DFT results

Formula & Symmetry & Theory & Remark & Energy of mixing from Mn2Mo and Mn2W in the I4/mmm structure [meV/atom] \\
\hline
Mn6Mo2W & Fmmm & GGA-PBEsol & doubtful: the cell and its end members may not have kept one structure & 1.142 \\